Calculated properties

Formula & System & Functional & Remark & G(INT2, adduct) − G(separated reactants) at 25 °C [kJ/mol] \\
\hline
aqueous Si–N hydrolysis assisted by H$_3$PO$_4$ at the SiF-NH corner site of a Si$_4$(NH)$_6$ cage cluster model of silicon nitride with the remaining corners capped by H & associative attack at 1 molar etchant, with 3 more water molecules included explicitly & r2SCAN-D4/SMD//B3LYP-D4 & this method missed its lab check & -29.0 \\